DFT results

the Sc(CH<sub>3</sub>C(CH<sub>2</sub>)CH<sub>3</sub>)I2 surface species on the Al/Sc-terminated (111) facet of Al<sub>3</sub>Sc was studied in rev-vdW-DF2, where its d<sub>min</sub>(Sc–Al), adsorbate Sc to surface Al equals 2.80 Å, its d<sub>min</sub>(I–Sc), adsorbate I to surface Sc equals 3.01 Å, its Sc–C bond length in the adsorbate equals 2.46 Å, its largest C-C bond length inside the adsorbate equals 1.50 Å and its Sc–I bond length in the adsorbate equals 2.84 Å.